MoFeNiPt (I-4m2)
functional: DFT (r2SCAN)
calculated band gap including spin-orbit coupling: 0.00 eV

Pd5Pt6Zn (Immm)
functional: DFT (r2SCAN)
calculated band gap including spin-orbit coupling: 0.00 eV

TlCm5Se8 (I-4)
functional: r²SCAN+rVV10
calculated band gap including spin-orbit coupling: 1.32 eV

TaRh2Zn (I4/mmm)
functional: DFT (r2SCAN)
calculated band gap including spin-orbit coupling: 0.00 eV

Cu13Au2 (P-1)
functional: DFT (r2SCAN)
calculated band gap including spin-orbit coupling: 0.00 eV

HfTi4Mn (C2/m)
functional: DFT (r2SCAN)
calculated band gap including spin-orbit coupling: 0.00 eV

Hf3PtN (Cmcm)
functional: DFT (r2SCAN)
calculated band gap including spin-orbit coupling: 0.00 eV

Ti2Pt8Ge (Immm)
functional: DFT (r2SCAN)
calculated band gap including spin-orbit coupling: 0.00 eV

Ti3WMn2 (P4/mmm)
functional: DFT (r2SCAN)
calculated band gap including spin-orbit coupling: 0.00 eV

SrIr4B4 (P42/n)
functional: DFT (r2SCAN)
calculated band gap including spin-orbit coupling: 0.00 eV

Hf12InAl3 (P4/mmm)
functional: DFT (r2SCAN)
calculated band gap including spin-orbit coupling: 0.00 eV

CrSnS3 (P21/m)
functional: r²SCAN+rVV10
calculated band gap including spin-orbit coupling: 0.00 eV

CaPt2Al (P63/mmc)
functional: DFT (r2SCAN)
calculated band gap including spin-orbit coupling: 0.00 eV

Nb2Co2Au (P4/mbm)
functional: DFT (r2SCAN)
calculated band gap including spin-orbit coupling: 0.00 eV

Rb3CeNp3S8 (R-3m)
functional: r²SCAN+rVV10
calculated band gap including spin-orbit coupling: 0.00 eV

SrMg6Au4 (P-6m2)
functional: DFT (r2SCAN)
calculated band gap including spin-orbit coupling: 0.00 eV

Mg2Rh4InSn (P4/mmm)
functional: DFT (r2SCAN)
calculated band gap including spin-orbit coupling: 0.00 eV

Cu2Ag3Au4 (C2/m)
functional: DFT (r2SCAN)
calculated band gap including spin-orbit coupling: 0.00 eV

Mg2IrAl (P63/mmc)
functional: DFT (r2SCAN)
calculated band gap including spin-orbit coupling: 0.00 eV

Ba2SnSbS5 (Cmc21)
functional: hybrid DFT (HSE06)
calculated band gap including spin-orbit coupling: 0.00 eV

Sb2As (C2/m)
functional: r²SCAN+rVV10
calculated band gap including spin-orbit coupling: 0.00 eV

BaNiIrCu (R3m)
functional: DFT (r2SCAN)
calculated band gap including spin-orbit coupling: 0.00 eV

WPt6Zn (P4/mmm)
functional: DFT (r2SCAN)
calculated band gap including spin-orbit coupling: 0.00 eV

Na3Pa2NpTe6 (C2/m)
functional: r²SCAN+rVV10
calculated band gap including spin-orbit coupling: 0.00 eV